Computed values

Task: estimate the r²SCAN+rVV10 result for rhombohedral VNbCN (space group R3m) (biaxial ε∥ = -0.8%, (0001) plane).
Answer: density of states within about 0.2 eV of the Fermi level 0.411 states/eV per atom and mean Fermi velocity 4.700 10⁵ m/s

Task: estimate the GGA-PBEsol result for HfNb2CN2 (space group C2/c).
Answer: formation energy -1.3 eV per atom